First-principles data

[rev-vdW-DF2] the reaction CH3OH* → CH3O* + H* on Ru(10-15) precovered with 1.8 PhEt per nm², 1.69 nm² cell, PhEt: ethylbenzene (remark: this method missed its lab check on clean surfaces' barriers): forward activation barrier from the adsorbed reactant = 0.34 eV, reverse activation energy relative to the separately adsorbed products = 1.41 eV
[rev-vdW-DF2] decomposition of surface-bound IrCl(CO)3 to surface-bound Ir(CO)3 and Cl on Ir(111) with 15.5 coadsorbed Zn atoms per nm², cell cross-section 1.03 nm^2 (remark: this method missed its lab check on clean surfaces' barriers; it may split as it lands; DFT didn't follow the whole path): forward activation barrier from the adsorbed reactant = 0.18 eV